wurtzite AlN (P63mc), Pd on Al's site, charge +2, spin 1/2, about Cs symmetry, nucleus: N with 3 Al at 1.96 Å and 1 Pd at 2.00 Å, 2.0 Å from the atom with the most spin; r²SCAN on HSE06 geometries; quadrupole coupling eQVzz/h of ¹⁴N: 5.07 MHz; net spin on the atom (in its Voronoi cell): 0.015 electrons